Simulation summary

Ba2CdZnO2S2 in P3m1 by r²SCAN+rVV10 -> volume 22.4 Å³ per atom
Hf4TaSe10 in P-1, Hf-site Ti (Ti_Hf) (site 1 of 2), 1 in 8 by HSE06+D3(BJ) -> density of states within about 0.4 eV of the Fermi level 0.244 states/eV per atom
KAsSeO6 in P312 by SevenNet-0 (machine-learned potential) -> elastic constant C44 17.24 GPa, Poisson's ratio (Hill average) 0.281, longitudinal speed of sound in a polycrystal 5.399 km/s, transverse speed of sound in a polycrystal 2.981 km/s, elastic Debye temperature 408.9 K
Hg3S2Se in Cc, (0 1 0)-oriented surface, 19.0 Å film by HSE06 -> electron affinity 5.11 eV